DFT results

| Formula | Symmetry | Case | Functional | Remark | Effective phonon energy (charge 0, along the 0/-1 configuration coordinate) [meV] | Relaxation energy (charge -1, from the geometry of charge 0) [eV] | Huang Rhys factor (charge -1, from the geometry of charge 0) | Effective phonon energy (charge -1, along the 0/-1 configuration coordinate) [meV] | Emission width at 0 K (electron capture at charge 0) [eV] |
|---|---|---|---|---|---|---|---|---|---|
| monoclinic HfO2 | P21/c | Y on Hf's site, net spin 1 μB at charge 0 and 0 μB at charge -1 | DD-r2SCAN | the same atoms are lower as another defect; such values missed their lab check | 25 | 1.38 | 43 | 28 | 0.54 |